Computed values

When corundum-type vanadium trioxide (under +3.38% shear between [0001] and [11-20]) is calculated with r²SCAN, the density of states within about 0.2 eV of the Fermi level is 0.492 states/eV per atom, the spin polarisation near the Fermi level is 100 %, the largest spin moment on one atom is 1.907 μB, the energy relative to the unstrained cell is 2.993 meV/atom and the shear stress is 2.993 GPa. Experiment gives unstrained V2O3 (R-3c) an ordered moment of 1.2 μB (for V).